First-principles data

Compound; System; Theory; Remark; Shift of the vacuum level from the unmodified surface, relative to the potential deep in the slab [eV]
rearranged configuration of F-bearing a-SiO₂ after F-for-O substitution (0.7 O nm⁻², 2 F per O); 1.45 nm² cell; rev-vdW-DF2//r²SCAN+rVV10; one patch of a glass that a learned potential made; -0.01
initially bare α-Al2O3(0001), after replacing 5.1 O per nm² by 2 F each; 1.37 nm² cell; HSE06//r²SCAN+rVV10; -; 1.83
initially bare monoclinic HfO₂ (-111) surface after exchanging 0.8 O nm⁻² for 2 Cl apiece; 1.31 nm² cell; rev-vdW-DF2//r²SCAN+rVV10; -; 0.31
Si(110), with one H on each top Si atom, after replacing 0.8 H per nm² by F; 1.25 nm² cell; RPBE//r²SCAN+rVV10; r2SCAN+rVV10 missed its lab check on level shifts; 0.14
(10-10)-oriented β-Si₃N₄ whose initially bare surface has lost 2 N and gained 3 O at each of 0.8 sites per nm²; 1.32 nm² cell; r²SCAN+rVV10; a rebuilt layer, which a real surface needn't reach; -0.45
AlN(10-10) + 13.0 F/nm² (adsorbed on the bare surface); 0.93 nm² cell; rev-vdW-DF2//r²SCAN+rVV10; "a rebuilt layer, which a real surface needn't reach; not fully relaxed"; 1.81